Calculated properties

Tl₂ReBr₆ (No. 12), sheet, layer number N = 1 | HSEsol (remark: not the ground state) | effective mass of electrons: 0.80 m_e
(112̄0)-oriented Ca₄Ag₂ZnGa surface (No. 166), 7.7-Å-thick slab | DFT-r2SCAN (remark: doubtful) | electronic density of states near the Fermi level (within about 0.2 eV): 0.752 states/eV per atom
BaMgPdAl (R3m), (11-20) surface, 6.7 Å film | DFT-r2SCAN | workfunction: 3.0 eV
(112̄0)-oriented NaAgCdSe₂ surface (No. 156), 4.3-Å-thick slab | DFT-r2SCAN | valence band maximum below the vacuum level: 4.8 eV